Simulation summary

formula  symmetry  system  functional  bulk modulus K [GPa]
In2GaPSb2  P3m1  on the lattice of In2GaAsSb2  GGA-PBE  37
TiCo2Al2  I4/mmm  -  GGA-PBE  141